Simulation summary

Formula  System  Method  Remark  Result
Ru (0001), bare  reaction Ru(tmm)(CO)3 → Ru(tmm)(CO)2* + CO* (Ru(tmm)(CO)3 = tricarbonyl(trimethylenemethane)ruthenium) at a full inhibitor layer of imidazole (bound by imidazole → C3H3N2* + ½ H2; 4.4 per nm²), less one molecule per cell,, 1.57 nm² supercell  r2SCAN+rVV10  the inhibitors move aside, over an unknown barrier  Bader charge of the reacting C atom at the transition state 0.64 e
W (110), bare  reaction Hf(NMe2)4 → C8H23HfN4* + H* (by C-H scission; Hf(NMe2)4 = tetrakis(dimethylamido)hafnium) at a full inhibitor layer of 1-hexene (bound by BuCHCH2 → C6H11* + ½ H2; 3.4 per nm²), 1.48 nm² supercell  r2SCAN+rVV10  the inhibitors move aside, over an unknown barrier  Bader charge of the reacting C atom at the transition state 0.26 e; Bader charge of the reacting H atom at the transition state -0.23 e
Cu (111), bare  reaction Ru(C6H6)(chd) → C12H13Ru* + H* (by C-H scission; Ru(C6H6)(chd) = (benzene)(1,3-cyclohexadiene)ruthenium), 0.88 nm² supercell  r2SCAN+rVV10  -  Bader charge of the reacting C atom at the transition state -0.32 e; Bader charge of the reacting H atom at the transition state -0.12 e
clean (100)-oriented TiN surface  reaction C4H7O* + H2O → butanal + OH* at a full inhibitor layer of butanal (bound by butanal → C4H7O* + ½ H2; 5.6 per nm²), 1.78 nm² supercell  r2SCAN+rVV10  -  Bader charge of the reacting C atom at the transition state -0.16 e; Bader charge of the reacting H atom at the transition state 0.38 e